Computed values

## a-Si3N4 with 4.3 NH2/nm² and 4.3 NH/nm², reaction N-H* + Mo(NMe2)4 → N-Mo(NMe2)3* + HNMe2 (Mo(NMe2)4 = tetrakis(dimethylamido)molybdenum), 1.16 nm² supercell
r2SCAN+rVV10 results
remark: this method missed its lab check on barriers; its edge-sharing tetrahedra may be unusually reactive; one patch of a glass that a learned potential made; the adsorbed and transition states count from slightly different forms of the surface; the slab has a lower form
activation energy Ea referenced to the adsorbed state: 0.71 eV

## W in Im-3m, #229, migration of the N interstitial, P_NH3 = P_H2 = 1 bar, hypothetical dilute solution with compound formation suppressed
PBEsol + harmonic transition-state theory on rescaled r2SCAN geometries and vibrations results
remark: the same calculation in r2SCAN missed its lab check on diffusivities
base-10 logarithm of the permeability in atoms per meter per second at 100 °C: -14.7
base-10 logarithm of the permeability in atoms per meter per second at 400 °C: 2.4
base-10 logarithm of the permeability in atoms per meter per second at 800 °C: 10.5

## cleavage of the Ti–O bond by aqueous HF2⁻ in the TiF3-OTi(OH)3 cluster model of TiO2, 3 additional explicit water molecules, 1 M etchant, pathway in which the metal first binds the incoming group
B3LYP-D4/C-PCM results
remark: this method missed its lab check; the metal has fewer neighbors than in many solids, so may react far more easily than its film; the metal may hold too few waters; ωB97M-V's barriers on metals are below measured ones; forms with a further bridge, which can be much lower, were left out
free energy difference at 25 °C between the two points that fix the ωB97M-V barrier (upper minus lower): 35.2 kJ mol⁻¹

## ZnSe in F-43m, #216, interstitial He at the intrinsic stacking fault on (111), in the q = 0 charge state
PBEsol on r2SCAN geometries results
remark: not checked against measurements
minimum segregation energy over the fault sites (E_seg < 0 when bound): -0.142 eV

## gaseous BuPO3H2⁻, doublet, anion of: butylphosphonic acid
ωB97X-D3(BJ) results
remark: more diffuse functions might bind the anion more; the ion is at best metastable
Hirshfeld charge summed over the atoms of the CH3 moiety: -0.01 e
minimum Hirshfeld charge on a single CH2 group: -0.18 e
most positive Hirshfeld charge on a single CH2 group: -0.03 e
Hirshfeld charge of the phosphorus atom: 0.30 e
sum of Hirshfeld atomic charges within each OH group: -0.3 e
partial charge (Hirshfeld) of the O not bound to any H: -0.46 e

## Pca2_1 Hf0.5Zr0.5O2 (111) slab in vacuum (5 cation layers), polarization along the c axis, alternating Hf/Zr layers, coverage of 2 H2O per 45 Å² on each surface
r2SCAN+rVV10 results
remark: not checked against measurements
total energy of the corresponding bulk phase relative to the bulk m-phase (P21/c): 38.7 meV per cation

## Mo in Im-3m, #229, Si on Mo's site at the 1/2⟨111⟩ 71° mixed dislocation, slip vector 1/2⟨111⟩ on (110), line sense along ⟨111⟩, one defect per 8.1 Å of dislocation length
DFT-PBEsol results
nearest-neighbor distance of Si in the bulk: 2.71 angstrom
net charge on the silicon atom from Löwdin population analysis, in the bulk: -0.34 e

## gaseous WCl5, name: tungsten pentachloride
ωB97X-D3(BJ) results
shortest W–Cl bond length (central atom to ligand): 2.218 angstrom
longest W–Cl distance from the central atom to a ligand: 2.297 angstrom
smallest angle between two W–Cl bonds at the same W atom: 89 degrees
largest angle subtended at W by two Cl atoms: 177 degrees

## reactant complex for Al(CH3)3 + cyclo[NHSiH2NHSiH2] → Al(NHSiH2NHSiH2CH3)(CH3)2 in the gas phase, singlet; second reactant: a molecular model of a silazane ring of two Si; surface modeled: silicon nitride
ωB97M-V//ωB97X-D3(BJ) results
remark: not checked against measurements; a structure keeps a stray imaginary mode
ΔH(298 K) relative to separated reactants: -86.2 kJ mol⁻¹

## adsorbed Ta(NH2)(HI)I3 on ε-TaN(10-11) (N termination)
RPBE//rev-vdW-DF2 results
remark: the same calculation in rev-vdW-DF2 missed its lab check; some starts fell apart, so it may be short-lived
ΔE_form (ref. Ta(s), HI(g), NH3(g), H2(g)): -5.03 eV

## insertion reaction Ti(CH3)Cl3 + SiH2 → Ti(SiH2Cl)(CH3)Cl2 in the gas phase
r2SCAN-D4//ωB97X-D3(BJ) results
remark: the same calculation in ωB97M-V missed its lab check on transition metals' reaction enthalpies
H(products) − H(reactants) at 298 K: -137.1 kJ mol⁻¹

## unimolecular decomposition of the free OsO2F cation to O + OsOF⁺
ωB97M-V//ωB97X-D3(BJ) results
remark: not checked against measurements; a ground state's spin is unsure; spin-contaminated
ΔE of dissociation at 0 K: 5.09 eV